Q: What does HSE06 give for ordered ZrIn₀.₅Ga₀.₅ [P4/mmm]?
A: The calculated bandgap is 0.00 eV.

Task: estimate the LDA result for HfRh₂Ni [P4/mmm].
Answer: calculated bandgap 0.00 eV

Task: estimate the WC result for NbAgCu₄ [F4̄3m] (on the lattice of NbRuCu4).
Answer: calculated bandgap 0.00 eV

Q: What does HSE06 give for TaVWSi₆ [Fmm2]?
A: The calculated bandgap is 0.00 eV.

Q: What does HSE06 give for ordered Cd₀.₂₅Zn₀.₇₅Te [P3m1]?
A: The calculated bandgap is 1.84 eV.

Q: What does DD-r2SCANH give for silica [C222₁] (+1.2% shear strain between [100] and [010])?
A: The calculated bandgap is 10.57 eV.
Experiment gives unstrained SiO2 (amorphous) a band gap of 9.1 eV.

Task: estimate the HSE06 result for SrBaSSe [R3m].
Answer: calculated bandgap 3.03 eV

Task: estimate the HSE06 result for Ga2AlP2Bi [Imm2] (on the lattice of Ga2AlP2Sb).
Answer: calculated bandgap 0.89 eV